Computed values

Ge3NiPd2TaTi2 (Amm2) was studied in DFT (PBEsol), where its mean distance from Ni to its 4 nearest neighbours equals 2.383 Å.